Calculated properties

crystal & symmetry & system & measured & method & result \\
\hline
orthorhombic PtSi & Pnma & -2.25% biaxial strain in the (010) plane & PtSi (oP8, Pnma): a = 5.93 Å (on the paper's own axes); unstrained PtSi (orthorhombic, Pnma): density 12.4 g/cm³ (298 K) & DFT (r2SCAN) & unit-cell parameter a 5.485 angstrom; cell length b 3.703 angstrom; unit-cell parameter c 5.825 angstrom; calculated density 12.53 g/cm3; ⟨d_NN⟩ 2.402 angstrom; minimum first-shell distance around Pt 2.402 angstrom \\
Ho3DyMn4P4 & Pmmn & - & - & DFT (PBE) & unit-cell parameter a 3.870 angstrom; cell length b 14.22 angstrom; unit-cell parameter c 7.515 angstrom \\
In4AlN5 & C2/m & +1% biaxial strain parallel to (001) & - & DFT (PBEsol) & unit-cell parameter a 10.78 angstrom; cell length b 3.237 angstrom; unit-cell parameter c 7.893 angstrom; calculated density 7.758 g/cm3; ⟨d_NN⟩ 2.202 angstrom; minimum first-shell distance around Al 2.133 angstrom \\
PbSnSTe & R3m & -1.2% biaxial strain parallel to (0001) & - & DFT (PBEsol) & unit-cell parameter a 4.259 angstrom; unit-cell parameter c 21.32 angstrom; calculated density 7.225 g/cm3; ⟨d_NN⟩ 2.963 angstrom; minimum first-shell distance around Pb 2.971 angstrom; maximum first-shell Pb–neighbour separation r_max 3.181 angstrom \\